Calculated properties

Formula	Space group	Method	Spin splitting of the valence band [meV]	Valence-band linear Rashba/Dresselhaus spin-splitting coefficient [eV Å]	Spin splitting of the conduction band [meV]	Conduction-band spin-splitting constant α [eV Å]
SrLiRbCl4	P21/m, no. 11	r2SCAN + spin-orbit coupling	0.00	0.00	0.00	0.00